Simulation summary

crystal	symmetry	case	theory	phonon-limited resistivity at 77 K by Ziman's formula in r2SCAN, with any correction for spin-orbit coupling [μΩ cm]
Ba3Pd4Sb4	C2/m	-	the Boltzmann equation for a metal (r²SCAN, scaled by Ziman's formula, with PBEsol's spin-orbit correction)	14.50
CuGeAsTe	R3m	-	the Boltzmann equation for a metal (r²SCAN, scaled by Ziman's formula, with PBEsol's spin-orbit correction)	9.74
Hf6CoSb2	P-62m	-	the Boltzmann equation for a metal (r²SCAN, scaled by Ziman's formula, with PBEsol's spin-orbit correction)	11.92
Hf2ZrAlN	Cmcm	-	the Boltzmann equation for a metal (r²SCAN, scaled by Ziman's formula, with PBEsol's spin-orbit correction)	4.04
Mg3Ir2P2	Cmcm	-	the Boltzmann equation for a metal (r²SCAN, scaled by Ziman's formula, with PBEsol's spin-orbit correction)	16.95
Ti2TaAlC2	P63/mmc	-	the Boltzmann equation for a metal (r²SCAN, scaled by Ziman's formula, with PBEsol's spin-orbit correction)	2.15
Sc6Sb5Se	C2/m	-	the Boltzmann equation for a metal (r²SCAN, scaled by Ziman's formula, with PBEsol's spin-orbit correction)	2.73
Si2Te3 (silicon telluride)	P-31m	-	the Boltzmann equation for a metal (r²SCAN, scaled by Ziman's formula, with PBEsol's spin-orbit correction)	30.88
BaPtSb	P-6m2	-	the Boltzmann equation for a metal (r²SCAN, scaled by Ziman's formula, with PBEsol's spin-orbit correction)	9.84
ordered Hf0.125Zr0.875	Immm	-	the Boltzmann equation for a metal (r²SCAN, scaled by Ziman's formula, with PBEsol's spin-orbit correction)	27.24
Al2Hf5N3	R-3m	-	the Boltzmann equation for a metal (r²SCAN, scaled by Ziman's formula, with PBEsol's spin-orbit correction)	4.95
Y4HfN5	C2/m	spin-orbit: if heavy	the Boltzmann equation for a metal (r²SCAN, scaled by Ziman's formula, with PBEsol's spin-orbit correction)	1.04
TaVGeC	P-3m1	-	the Boltzmann equation for a metal (r²SCAN, scaled by Ziman's formula, with PBEsol's spin-orbit correction)	3.11
Hf2B3	Cmcm	-	the Boltzmann equation for a metal (r²SCAN, scaled by Ziman's formula, with PBEsol's spin-orbit correction)	1.49
Sc5Bi4Te	I4/m	-	the Boltzmann equation for a metal (r²SCAN, scaled by Ziman's formula, with PBEsol's spin-orbit correction)	4.17
Hf2CAs	P63/mmc	-	the Boltzmann equation for a metal (r²SCAN, scaled by Ziman's formula, with PBEsol's spin-orbit correction)	4.55
HfTa3Ga2	P-6m2	spin-orbit: if heavy	the Boltzmann equation for a metal (r²SCAN, scaled by Ziman's formula, with PBEsol's spin-orbit correction)	10.64
MgHf3O	Cmcm	-	the Boltzmann equation for a metal (r²SCAN, scaled by Ziman's formula, with PBEsol's spin-orbit correction)	8.42
Zr2CuSb3	P-4m2	-	the Boltzmann equation for a metal (r²SCAN, scaled by Ziman's formula, with PBEsol's spin-orbit correction)	7.62
Hf2ReZn	Fm-3m	-	the Boltzmann equation for a metal (r²SCAN, scaled by Ziman's formula, with PBEsol's spin-orbit correction)	3.75
Nb3Mo3SnSi	R3	-	the Boltzmann equation for a metal (r²SCAN, scaled by Ziman's formula, with PBEsol's spin-orbit correction)	6.68
Hf2NiGa3	Cm	-	the Boltzmann equation for a metal (r²SCAN, scaled by Ziman's formula, with PBEsol's spin-orbit correction)	6.75
Hf2Ta2C3	C2/m	-	the Boltzmann equation for a metal (r²SCAN, scaled by Ziman's formula, with PBEsol's spin-orbit correction)	2.87
Sc4AsTe3	Cmmm	-	the Boltzmann equation for a metal (r²SCAN, scaled by Ziman's formula, with PBEsol's spin-orbit correction)	7.32